Simulation summary

Formula & Symmetry & System & Method & Remark & Result \\
\hline
Be$_{2}$SeS & P$\bar{4}$m2, #115 & conduction electrons & HSE06 + spin-orbit coupling & - & Seebeck coefficient at 300 K (doping 1e+18 per cm³) -356 μV/K; Seebeck coefficient at 300 K (doping 1e+19 per cm³) -171 μV/K; Seebeck coefficient at 300 K (doping 1e+20 per cm³) -58 μV/K \\
Ca2BiF & P21/c & holes & r²SCAN + spin-orbit coupling & The undoped crystal's own electrons and holes change the coefficient by 10 μV/K or more up to 10¹⁸ per cm³ at 900 K, and the second set's often at heavier doping and lower temperature too. Those values hang on the gap, and on giving electrons and holes the same relaxation time. r2SCAN usually makes a gap too narrow & Seebeck coefficient at 300 K (doping 1e+18 per cm³) 433 μV/K; Seebeck coefficient at 300 K (doping 1e+19 per cm³) 243 μV/K; Seebeck coefficient at 300 K (doping 1e+20 per cm³) 85 μV/K; Seebeck coefficient at 300 K (doping 1e+21 per cm³) 30 μV/K \\
CaMgGe & P$\bar{6}$2m, #189 & holes in the valence band & r²SCAN + spin-orbit coupling & The undoped crystal's own electrons and holes change the coefficient by 10 μV/K or more up to 10¹⁸ per cm³ at 300 K, up to 10¹⁹ at 600 K and up to 10²⁰ at 900 K, and the second set's often at heavier doping and lower temperature too. Those values, of which some even have their sign reversed, hang on the gap, and on giving electrons and holes the same relaxation time. r2SCAN usually makes a gap too narrow. HSE06 gives these bands a gap of 0.24 eV & Seebeck coefficient at 300 K (doping 1e+18 per cm³) 147 μV/K; Seebeck coefficient at 300 K (doping 1e+19 per cm³) 168 μV/K; Seebeck coefficient at 300 K (doping 1e+20 per cm³) 64 μV/K; Seebeck coefficient at 300 K (doping 1e+21 per cm³) 33 μV/K \\
Ca$_{5}$Ga$_{6}$O$_{14}$ & Cmc2$_{1}$, #36 & conduction electrons & HSE06 + spin-orbit coupling & - & Seebeck coefficient at 300 K (doping 1e+18 per cm³) -374 μV/K; Seebeck coefficient at 300 K (doping 1e+19 per cm³) -186 μV/K; Seebeck coefficient at 300 K (doping 1e+20 per cm³) -55 μV/K \\
BaGa4O7 & C2/c & holes & HSE06 + spin-orbit coupling & - & Seebeck coefficient at 300 K (doping 1e+18 per cm³) 687 μV/K; Seebeck coefficient at 300 K (doping 1e+19 per cm³) 488 μV/K; Seebeck coefficient at 300 K (doping 1e+20 per cm³) 288 μV/K; Seebeck coefficient at 300 K (doping 1e+21 per cm³) 73 μV/K \\
Cu3AsSe2S2 & Fmm2 & holes & r²SCAN + spin-orbit coupling & The undoped crystal's own electrons and holes change the coefficient by 10 μV/K or more up to 10²¹ per cm³ at 300 K, up to 10²¹ at 600 K and up to 10²¹ at 900 K, and the second set's often at heavier doping and lower temperature too. Those values hang on the overlap, and on giving electrons and holes the same relaxation time. r2SCAN can close a real gap & Seebeck coefficient at 300 K (doping 1e+18 per cm³) 29 μV/K; Seebeck coefficient at 300 K (doping 1e+19 per cm³) 30 μV/K; Seebeck coefficient at 300 K (doping 1e+20 per cm³) 32 μV/K; Seebeck coefficient at 300 K (doping 1e+21 per cm³) 36 μV/K \\
RbLuSe$_{2}$ & R$\bar{3}$m, #166 & holes in the valence band & HSE06 + spin-orbit coupling & - & Seebeck coefficient at 300 K (doping 1e+18 per cm³) 432 μV/K; Seebeck coefficient at 300 K (doping 1e+19 per cm³) 241 μV/K; Seebeck coefficient at 300 K (doping 1e+20 per cm³) 94 μV/K; Seebeck coefficient at 300 K (doping 1e+21 per cm³) 31 μV/K \\
normal spinel magnesium aluminum oxide & - & conduction electrons & HSE06 + spin-orbit coupling & - & Seebeck coefficient at 300 K (doping 1e+18 per cm³) -372 μV/K; Seebeck coefficient at 300 K (doping 1e+19 per cm³) -184 μV/K; Seebeck coefficient at 300 K (doping 1e+20 per cm³) -54 μV/K \\
BaSrCu2Se2F2 & P4mm & electrons & r²SCAN + spin-orbit coupling & - & Seebeck coefficient at 300 K (doping 1e+18 per cm³) -359 μV/K; Seebeck coefficient at 300 K (doping 1e+19 per cm³) -181 μV/K; Seebeck coefficient at 300 K (doping 1e+20 per cm³) -88 μV/K; Seebeck coefficient at 300 K (doping 1e+21 per cm³) -20 μV/K \\
CuPt-ordered Ga$_{2}$AsP & - & conduction electrons & HSE06 + spin-orbit coupling & - & Seebeck coefficient at 300 K (doping 1e+18 per cm³) -332 μV/K; Seebeck coefficient at 300 K (doping 1e+19 per cm³) -208 μV/K; Seebeck coefficient at 300 K (doping 1e+20 per cm³) -130 μV/K; Seebeck coefficient at 300 K (doping 1e+21 per cm³) -50 μV/K \\
AgAsSe$_{2}$ & R$\bar{3}$m, #166 & holes in the valence band & r²SCAN + spin-orbit coupling & The undoped crystal's own electrons and holes change the coefficient by 10 μV/K or more up to 10¹⁹ per cm³ at 300 K, up to 10²⁰ at 600 K and up to 10²⁰ at 900 K, and the second set's often at heavier doping and lower temperature too. Those values, of which some even have their sign reversed, hang on the gap, and on giving electrons and holes the same relaxation time. r2SCAN usually makes a gap too narrow. HSE06 gives these bands a gap of 0.36 eV & Seebeck coefficient at 300 K (doping 1e+18 per cm³) 6 μV/K; Seebeck coefficient at 300 K (doping 1e+19 per cm³) 257 μV/K; Seebeck coefficient at 300 K (doping 1e+20 per cm³) 199 μV/K; Seebeck coefficient at 300 K (doping 1e+21 per cm³) 73 μV/K \\
monoclinic Cu$_{2}$SiS$_{3}$ & Cc, #9 & conduction electrons & HSE06 + spin-orbit coupling & - & Seebeck coefficient at 300 K (doping 1e+18 per cm³) -350 μV/K; Seebeck coefficient at 300 K (doping 1e+19 per cm³) -174 μV/K; Seebeck coefficient at 300 K (doping 1e+20 per cm³) -112 μV/K; Seebeck coefficient at 300 K (doping 1e+21 per cm³) -73 μV/K \\
niter (potassium nitrate) & - & conduction electrons & HSE06 + spin-orbit coupling & - & Seebeck coefficient at 300 K (doping 1e+18 per cm³) -577 μV/K; Seebeck coefficient at 300 K (doping 1e+19 per cm³) -380 μV/K; Seebeck coefficient at 300 K (doping 1e+20 per cm³) -192 μV/K; Seebeck coefficient at 300 K (doping 1e+21 per cm³) -58 μV/K \\
MgZn$_{2}$As$_{2}$ & P$\bar{3}$m1, #164 & holes in the valence band & HSE06 + spin-orbit coupling & - & Seebeck coefficient at 300 K (doping 1e+18 per cm³) 476 μV/K; Seebeck coefficient at 300 K (doping 1e+19 per cm³) 284 μV/K; Seebeck coefficient at 300 K (doping 1e+20 per cm³) 114 μV/K; Seebeck coefficient at 300 K (doping 1e+21 per cm³) 40 μV/K \\
MgZn3S4 & P-43m & holes & HSE06 + spin-orbit coupling & - & Seebeck coefficient at 300 K (doping 1e+18 per cm³) 593 μV/K; Seebeck coefficient at 300 K (doping 1e+19 per cm³) 397 μV/K; Seebeck coefficient at 300 K (doping 1e+20 per cm³) 214 μV/K; Seebeck coefficient at 300 K (doping 1e+21 per cm³) 77 μV/K \\
LiBaBS3 & P21/c & holes & r²SCAN + spin-orbit coupling & - & Seebeck coefficient at 300 K (doping 1e+18 per cm³) 555 μV/K; Seebeck coefficient at 300 K (doping 1e+19 per cm³) 358 μV/K; Seebeck coefficient at 300 K (doping 1e+20 per cm³) 171 μV/K; Seebeck coefficient at 300 K (doping 1e+21 per cm³) 46 μV/K \\
CuRhS$_{2}$ & R$\bar{3}$m, #166 & holes in the valence band & r²SCAN + spin-orbit coupling & The undoped crystal's own electrons and holes change the coefficient by 10 μV/K or more up to 10¹⁸ per cm³ at 600 K and up to 10¹⁹ at 900 K, and the second set's often at heavier doping and lower temperature too. Those values, of which some even have their sign reversed, hang on the gap, and on giving electrons and holes the same relaxation time. r2SCAN usually makes a gap too narrow. HSE06 gives these bands a gap of 1.65 eV & Seebeck coefficient at 300 K (doping 1e+18 per cm³) 708 μV/K; Seebeck coefficient at 300 K (doping 1e+19 per cm³) 510 μV/K; Seebeck coefficient at 300 K (doping 1e+20 per cm³) 312 μV/K; Seebeck coefficient at 300 K (doping 1e+21 per cm³) 117 μV/K \\
Ga$_{2}$AlSb$_{3}$ & I$\bar{4}$m2, #119 & conduction electrons & r²SCAN + spin-orbit coupling & The undoped crystal's own electrons and holes change the coefficient by 10 μV/K or more up to 10¹⁸ per cm³ at 900 K, and the second set's often at heavier doping and lower temperature too. Those values hang on the gap, and on giving electrons and holes the same relaxation time. r2SCAN usually makes a gap too narrow. HSE06 gives these bands a gap of 0.96 eV & Seebeck coefficient at 300 K (doping 1e+18 per cm³) -341 μV/K; Seebeck coefficient at 300 K (doping 1e+19 per cm³) -229 μV/K; Seebeck coefficient at 300 K (doping 1e+20 per cm³) -101 μV/K; Seebeck coefficient at 300 K (doping 1e+21 per cm³) -31 μV/K \\
InP$_{4}$N$_{7}$ & Pmn2$_{1}$, #31 & conduction electrons & r²SCAN + spin-orbit coupling & - & Seebeck coefficient at 300 K (doping 1e+18 per cm³) -552 μV/K; Seebeck coefficient at 300 K (doping 1e+19 per cm³) -361 μV/K; Seebeck coefficient at 300 K (doping 1e+20 per cm³) -212 μV/K; Seebeck coefficient at 300 K (doping 1e+21 per cm³) -97 μV/K \\
tetragonal perovskite cesium strontium chloride & - & holes in the valence band & HSE06 + spin-orbit coupling & - & Seebeck coefficient at 300 K (doping 1e+18 per cm³) 702 μV/K; Seebeck coefficient at 300 K (doping 1e+19 per cm³) 504 μV/K; Seebeck coefficient at 300 K (doping 1e+20 per cm³) 312 μV/K; Seebeck coefficient at 300 K (doping 1e+21 per cm³) 146 μV/K \\
Ba2SmNbO6 & Fm-3m & electrons & r²SCAN + spin-orbit coupling & - & Seebeck coefficient at 300 K (doping 1e+18 per cm³) -668 μV/K; Seebeck coefficient at 300 K (doping 1e+19 per cm³) -470 μV/K; Seebeck coefficient at 300 K (doping 1e+20 per cm³) -273 μV/K; Seebeck coefficient at 300 K (doping 1e+21 per cm³) -88 μV/K \\
BYF & C2/m, #12 & conduction electrons & r²SCAN + spin-orbit coupling & - & Seebeck coefficient at 300 K (doping 1e+18 per cm³) -525 μV/K; Seebeck coefficient at 300 K (doping 1e+19 per cm³) -330 μV/K; Seebeck coefficient at 300 K (doping 1e+20 per cm³) -160 μV/K; Seebeck coefficient at 300 K (doping 1e+21 per cm³) -80 μV/K \\
BaGa$_{2}$(P$_{2}$O$_{7}$)$_{2}$ & P$\bar{1}$, #2 & holes in the valence band & r²SCAN + spin-orbit coupling & The holes are so heavy that they may hop rather than move in bands, which the calculation assumes & Seebeck coefficient at 300 K (doping 1e+18 per cm³) 712 μV/K; Seebeck coefficient at 300 K (doping 1e+19 per cm³) 514 μV/K; Seebeck coefficient at 300 K (doping 1e+20 per cm³) 317 μV/K; Seebeck coefficient at 300 K (doping 1e+21 per cm³) 126 μV/K \\
CaSn$_{2}$O$_{5}$ & P$\bar{1}$, #2 & holes in the valence band & r²SCAN + spin-orbit coupling & - & Seebeck coefficient at 300 K (doping 1e+18 per cm³) 743 μV/K; Seebeck coefficient at 300 K (doping 1e+19 per cm³) 544 μV/K; Seebeck coefficient at 300 K (doping 1e+20 per cm³) 348 μV/K; Seebeck coefficient at 300 K (doping 1e+21 per cm³) 164 μV/K \\